At the HSE06 level, a germanium-for-nitrogen substitution in w-aluminum nitride (charge +1, spin 1, about Cs symmetry, nucleus: Al with 3 N at 1.84 to 1.87 Å and 1 Ge at 2.32 Å, 2.32 Å from the atom with the most spin, mean of 2 alike) (remark: the isotropic part lacks core polarization) shows a principal ²⁷Al hyperfine coupling of smallest magnitude of 22.6 MHz, a principal ²⁷Al hyperfine coupling of second-largest magnitude of 23.2 MHz and an aluminum-27 A-tensor principal value with the largest magnitude of 48.0 MHz.

At the HSE06 level, the aluminum vacancy in corundum (alumina) (charge +2, spin 3/2, about C1 symmetry, nucleus: Al with 6 O at 1.82 to 2.00 Å, 3.49 Å from the atom with the most spin) (remark: a lower, rearranged state exists; the state is in doubt; the isotropic part lacks core polarization) shows a principal ²⁷Al hyperfine coupling of smallest magnitude of -8.21 MHz, a principal ²⁷Al hyperfine coupling of second-largest magnitude of -9.52 MHz and an aluminum-27 A-tensor principal value with the largest magnitude of -9.58 MHz.